RhSc₃O₆ (space group R3̄), (0001) facet by r2SCAN meta-GGA (remark: with the H2O split) => E_ads(H₂O) on a metal or metalloid ion -2.13 eV, CO adsorption energy minus H₂O adsorption energy on a metal/metalloid cation -0.19 eV
Sr4FeRh2O9 (space group P321), (10-10) surface by r2SCAN meta-GGA (remark: with the H2O split) => E_ads(H₂O) on a metal or metalloid ion -3.05 eV, CO adsorption energy minus H₂O adsorption energy on a metal/metalloid cation 2.65 eV
BaB₂S₃O₁₃ (space group Pnma), (0 1 0) facet by r2SCAN meta-GGA => E_ads(H₂O) on a metal or metalloid ion -0.81 eV, E_ads(NH₃) on a metal or metalloid ion -0.86 eV, H₂O adsorption energy minus NH₃ adsorption energy on a metal/metalloid cation 0.06 eV
NiCaO₃ (space group P6₃22), (101̄0) facet by r²SCAN+U => E_ads(H₂O) on a metal or metalloid ion -1.11 eV, E_ads(NH₃) on a metal or metalloid ion -0.92 eV, H₂O adsorption energy minus NH₃ adsorption energy on a metal/metalloid cation -0.19 eV